Calculated properties

infinite-layer CaCuO₂, gap: HSE06, wavelength: 223, period: 100, width: 30, height: 150 | Meep, on r²SCAN with the gap of HSE06 | wire-grid extinction ratio at 223 nm 11.3 dB | wire-grid transmittance at 223 nm 51 %